{"compound": "platinum zinc silicide Pt2Zn2Si", "space_group": "P-3m1", "method": "r²SCAN", "volumetric mass density [g/cc]": 11.70, "average nearest-neighbor distance [angstrom]": 2.512, "a-axis lattice constant [angstrom]": 4.046, "lattice constant c [angstrom]": 5.500, "average nearest-neighbor distance at the 6-coordinate Si site [angstrom]": 2.475}
{"compound": "lanthanum yttrium oxide LaYO4", "space_group": "P1", "method": "HSE06", "volumetric mass density [g/cc]": 5.705, "average nearest-neighbor distance [angstrom]": 1.988, "a-axis lattice constant [angstrom]": 5.556, "cell parameter along the b axis [angstrom]": 5.571, "lattice constant c [angstrom]": 5.840, "mean separation ⟨d⟩ between lanthanum and its 4 closest neighbors [angstrom]": 2.362}